DFT results

## Ti2Ag (space group I4/mmm), (001) surface, 11.8 Å film
DFT (LDA) results
vacuum work function: 4.27 eV

## TaMoSe4 (space group C2/m)
r²SCAN+rVV10 results
calculated band-gap energy: 0.00 eV

## ordered W0.5Mo0.5S2 (space group Pmma, No. 51), niobium-on-molybdenum substitution, 1 in 4
PBE+D3(BJ) results
substitutional energy: -0.47 eV

## WMo2Si6 (space group C222), neutral Mo vacancy, 36-atom cell, from the pure elements
MACE-MPA-0 (machine-learned potential) results
defect formation enthalpy ΔHf: 2.86 eV

## HfVO4 (space group P-421m, No. 113)
DFT-PBEsol results
mean density of states in a window of roughly ±0.4 eV centred on EF: 0.353 states/eV per atom
spin polarization near EF: 95.14 %
maximum spin magnetic moment on a single atom: 0.792 μ_B

## ordered Mg2Si0.5Ge0.5 (space group P4/mmm, No. 123), neutral magnesium on the silicon site, 24-atom cell, from the pure elements
DFT-PBE results
remark: doubtful
defect formation enthalpy ΔHf: 2.26 eV

## AlBAs2 (space group R3m), (11-20) surface, 7.4 Å film
revPBE+D3(BJ) results
E_vac − E_VBM: 5.03 eV

## W3Al5 (space group Pmmm, No. 47), cadmium-on-aluminum substitution (site 3 of 4), 20% Cd
DFT-r2SCAN results
unit cell dimension a: 3.529 Å
b lattice parameter: 4.184 Å
length of lattice vector c: 8.578 Å
⟨dNN⟩ (dopant site, 12-fold coordination): 2.890 Å
volumetric strain based on volume per atom: 5.363 %